Simulation summary

Compound & Space group & Case & Functional & Result \\
\hline
CdP$_2$ & Pna2$_1$, orthorhombic & +2% biaxial (100) strain at constant perpendicular cell length & DFT-PBEsol & reciprocal of the direction-averaged inverse hole effective mass 0.568 m₀; E$_{strained}$ − E$_{unstrained}$ 7.352 meV/atom; mean biaxial stress (tension positive) 2.501 GPa \\
PbLa$_2$I$_2$ & R$\bar{3}$m, rhombohedral & +1% (001) biaxial strain & PBEsol+D3(BJ) & reciprocal of the direction-averaged inverse hole effective mass 0.572 m₀ \\
half-Heusler PtTiGe & - & -1.2% (110) biaxial strain & TASK & reciprocal of the direction-averaged inverse hole effective mass 0.610 m₀ \\
ordered Sn$_{0.75}$Ge$_{0.25}$O$_2$ & Pmmm, orthorhombic & +1% (010) biaxial strain & DFT (LDA) & reciprocal of the direction-averaged inverse hole effective mass 1.675 m₀ \\